| crystal | system | theory | remark | standard deviation of the whole ESR pattern from In, Ga and H hyperfine splittings [mT] | standard deviation of the whole ESR pattern from In, Ga and H hyperfine splittings (without the nucleus that adds most) [mT] | participation ratio of the spin (as a share of a cell of about 170 atoms) |
|---|---|---|---|---|---|---|
| amorphous InGaZnO4 with a low mass density of 5.53 g cm⁻³ | O vacancy (charge +1; the missing O was bonded to 3 In and 1 Ga; nearest metals Ga at 1.8 Å, In at 2.3 Å, In at 2.5 Å, In at 2.7 Å and Ga at 3.3 Å) | HSE06 on r2SCAN geometries | not checked against measurements; a learned potential made the glass; this form is never the stable one in HSE06 | 116.9 | 12.1 | 0.024 |